First-principles data

1. AgGaSi5 in P4/mmm: PBEsol near-Fermi-level density of states (DOS, window half-width ≈ 0.2 eV) 0.370 states/eV per atom
2. orthorhombic HfIrRhNi in Pmmm: r2SCAN near-Fermi-level density of states (DOS, window half-width ≈ 0.2 eV) 0.830 states/eV per atom, average Fermi velocity 3.665 10⁵ m/s, free-carrier plasma energy averaged over all directions 5.150 eV, directionally averaged resistivity–mean free path product 8.755 10⁻¹⁶ Ω m²
3. tetragonal SrMgGa3 in I-4m2, cell parameters taken from SrMgAl3: HSE06 near-Fermi-level density of states (DOS, window half-width ≈ 0.2 eV) 0.224 states/eV per atom
4. Heusler ZrPd2Al, (001)-plane biaxial strain: +3%: WC near-Fermi-level density of states (DOS, window half-width ≈ 0.2 eV) 0.701 states/eV per atom, average Fermi velocity 3.644 10⁵ m/s, strain energy 9.621 meV atom⁻¹, mean in-plane stress (negative in compression) 3.365 GPa
5. cubic HfFe5 in F-43m: PBEsol near-Fermi-level density of states (DOS, window half-width ≈ 0.2 eV) 0.869 states/eV per atom, spin polarisation of the electronic states near the Fermi level -21.84 %, largest local magnetic moment (spin contribution) 2.821 Bohr magnetons
6. tetragonal AgNiZn2 in P4/mmm: vdW-DF-cx near-Fermi-level density of states (DOS, window half-width ≈ 0.2 eV) 0.445 states/eV per atom, average Fermi velocity 6.515 10⁵ m/s
7. tetragonal Ta2IrPtCu2Al2 in P-4m2, cell parameters taken from Zr2IrPtCu2Al2: r²SCAN+SOC near-Fermi-level density of states (DOS, window half-width ≈ 0.2 eV) 0.401 states/eV per atom
8. cubic TiPtCuIn in F-43m, cell parameters taken from TiNiCuIn: PBEsol near-Fermi-level density of states (DOS, window half-width ≈ 0.2 eV) 0.378 states/eV per atom, average Fermi velocity 2.879 10⁵ m/s
9. tetragonal VAu3 in P4/mmm, cell parameters taken from NbAu3: mBEEF near-Fermi-level density of states (DOS, window half-width ≈ 0.2 eV) 0.859 states/eV per atom, average Fermi velocity 3.898 10⁵ m/s
10. ReO3-type TiF3: MS1 near-Fermi-level density of states (DOS, window half-width ≈ 0.2 eV) 0.591 states/eV per atom, average Fermi velocity 2.439 10⁵ m/s, spin polarisation of the electronic states near the Fermi level 100 %, largest local magnetic moment (spin contribution) 0.949 Bohr magnetons
11. trigonal PdAuNiSn2 in P3m1, under biaxial strain of +1% in the (10-10) plane, other dimensions fixed: PBEsol near-Fermi-level density of states (DOS, window half-width ≈ 0.2 eV) 0.416 states/eV per atom, strain energy 2.913 meV atom⁻¹, mean in-plane stress (negative in compression) 2.500 GPa
12. hexagonal Zr6Zn2P in P-62m: HSE06 near-Fermi-level density of states (DOS, window half-width ≈ 0.2 eV) 0.764 states/eV per atom
13. hexagonal Ag5In in P-62m: HSEsol near-Fermi-level density of states (DOS, window half-width ≈ 0.2 eV) 0.232 states/eV per atom
14. hexagonal NbNiAs in P-62m, cell parameters taken from MoNiAs: TASK near-Fermi-level density of states (DOS, window half-width ≈ 0.2 eV) 0.514 states/eV per atom
15. tetragonal PtCuAl6 in P4/mmm: WC near-Fermi-level density of states (DOS, window half-width ≈ 0.2 eV) 0.385 states/eV per atom
16. CaSb2 in Cmcm: PBEsol (remark: doubtful) near-Fermi-level density of states (DOS, window half-width ≈ 0.2 eV) 0.331 states/eV per atom
17. Hf4Ga2CN in P-3m1: optB88-vdW (remark: doubtful: the average over energy may be far from the value at the Fermi level itself, and can even change the other way) near-Fermi-level density of states (DOS, window half-width ≈ 0.2 eV) 0.336 states/eV per atom
18. YFe2Ga2C in P4/mmm: LDA near-Fermi-level density of states (DOS, window half-width ≈ 0.2 eV) 0.638 states/eV per atom
19. tetragonal MgTa2Sn in P4/mmm: r2SCAN near-Fermi-level density of states (DOS, window half-width ≈ 0.2 eV) 0.387 states/eV per atom, average Fermi velocity 4.865 10⁵ m/s, free-carrier plasma energy averaged over all directions 4.522 eV, Drude plasma frequency for light polarized in the basal plane 4.034 eV, Drude ħω_p (c-axis component) 5.365 eV, directionally averaged resistivity–mean free path product 17.03 10⁻¹⁶ Ω m²
20. CrGa2Se4 in P-3m1, on the lattice of CrGa2S4: r2SCAN near-Fermi-level density of states (DOS, window half-width ≈ 0.2 eV) 0.390 states/eV per atom, spin polarisation of the electronic states near the Fermi level 70.09 %, largest local magnetic moment (spin contribution) 3.539 Bohr magnetons
21. NiSi2 in Fm-3m, +2.25% biaxial strain in the (110) plane: GW (G₀W₀@PBEsol) near-Fermi-level density of states (DOS, window half-width ≈ 0.2 eV) 0.315 states/eV per atom, average Fermi velocity 4.867 10⁵ m/s
22. tetragonal ZrTiPt2Cu2In2 in P-4m2: WC near-Fermi-level density of states (DOS, window half-width ≈ 0.2 eV) 0.430 states/eV per atom
23. trigonal HfTaGaC in P-3m1, under biaxial strain of +1% in the (11-20) plane, other dimensions fixed: HSE06 near-Fermi-level density of states (DOS, window half-width ≈ 0.2 eV) 0.236 states/eV per atom, strain energy 3.971 meV atom⁻¹, mean in-plane stress (negative in compression) 4.089 GPa
24. trigonal LiNaHgF6 in P312: r²SCAN+SOC near-Fermi-level density of states (DOS, window half-width ≈ 0.2 eV) 0.892 states/eV per atom